SnS doped to 10^18 cm⁻³ with sodium, grown at 300 °C in 10^−2 bar of hydrogen with the anion chemical potential a fraction 1 of the way from the anion-poor to the anion-rich limit, and subsequently annealed at 250 °C was studied in HSE (33% exact exchange) defect energies in mass action (remark: hydrogen from H2 or its compound with the anion, whichever gives it the lower chemical potential), where its log10 of the p-type carrier density in 1/cm³ equals 18.22 and its supersaturation expressed as a chemical potential difference equals -0.209 eV.